compound, symmetry, system, theory, HSE06 band gap with 10% exact exchange [eV]
strontium iridium oxide Sr4Ir6O19, "I23, No. 197", share: 10, HSE06 with 10% exact exchange, 0.00